Simulation summary

With r²SCAN+rVV10, we obtain for Si0.5Ge0.5(100)-(2×1) with one H per dimer atom, after taking up 2.4 HF per nm² (cell area 1.23 nm²) (remark: a rebuilt layer, which a real surface needn't reach; from a provisional projection; one random arrangement of the alloy) a mean ICOHP of the intact back bonds to Ge, Si before the modification (surface Ge bonded to 1 H of the added atoms) of -5.30 eV and a mean ICOHP of the intact back bonds to Ge, Si after the modification (surface Ge bonded to 1 H of the added atoms) of -5.45 eV.